{"compound": "the reaction Al(CH3CH(CH2)CH3)3Cl* + TaCl4* → Al(CH3CH(CH2)CH3)2Cl* + Ta(CH3CH(CH2)CH3)Cl4* on Al-terminated Al3Ta(110)", "method": "optB88-vdW//rev-vdW-DF2", "remark": "this method puts whole depositions too far uphill; the program warned about an electronic state; a pose with a barely broken bond is lower", "reaction energy (each species adsorbed separately) [eV]": 0.66}
{"compound": "bare Ru(0001)", "system": "reaction HfCp(OMe)3 → C8H13HfO3* + H* (by C-H scission; HfCp(OMe)3 = (cyclopentadienyl)trimethoxohafnium) at a full inhibitor layer of acetylacetone (enol) (bound by Hacac → C5H7O2* + ½ H2; 2.5 per nm²), less one molecule per cell,, 1.57 nm² cell, gas at 10 Pa", "method": "transition-state theory on rev-vdW-DF2//r²SCAN+rVV10", "remark": "not checked against measurements; an unconfirmed saddle; other bonds change too; with estimated vibrations", "Arrhenius activation energy of the reaction from the adsorbed state (250 °C) [eV]": 0.58, "log10 of the rate constant of the reaction from the adsorbed state in s⁻¹ (250 °C)": 7.5, "log10 of the reverse rate constant in s⁻¹ (250 °C)": 10.1, "log10 of the reaction probability per collision (250 °C)": -7.2}